First-principles data

formula & case & method & remark & result \\
\hline
initially unpassivated silicon (111), 2×2 adatom model with rest atoms, after adsorbing 11.7 fluorine atoms per nm² & periodic surface cell, 1.53 nm² in area & r2SCAN+rVV10 & a rebuilt layer, which a real surface needn't reach; this method missed its lab check on level shifts & vacuum-referenced VBM of the slab's upper half -6.67 eV; lowest unoccupied state in the upper half of the slab, referenced to the vacuum level -5.48 eV \\
reconstructed α-cristobalite SiO₂(101) bearing NH₂, after adsorption of 2.5 HCl/nm² & periodic surface cell, 1.63 nm² in area & HSE06//r2SCAN+rVV10 & the surface is metastable, as it has a lower form & vacuum-referenced VBM of the slab's upper half -6.95 eV; lowest unoccupied state in the upper half of the slab, referenced to the vacuum level -1.12 eV \\
AlN(0001), with NH2 on three in four of the top Al atoms and NH3 on the rest, after adsorbing 6.0 HCl per nm² & 1.00 nm² cell & r2SCAN+rVV10 & the polar slab has an unscreened field & vacuum-referenced VBM of the slab's upper half -6.01 eV \\
(0001) face of β-Si₃N₄ (6.0 OH + 6.0 NH per nm²) after adsorption of 5.3 HF per nm² & periodic surface cell, 1.50 nm² in area & HSE06//r2SCAN+rVV10 & a rebuilt layer, which a real surface needn't reach; the starting surface has a lower form & vacuum-referenced VBM of the slab's upper half -6.33 eV; lowest unoccupied state in the upper half of the slab, referenced to the vacuum level -1.01 eV \\